Crystal, System, Theory, Shortest bond from adsorbate N to surface Cu [Å]
MeNCH2 adsorbed on bare Cu(111), "coverage 1.14 per nm², intact", vdW-DF2, 2.19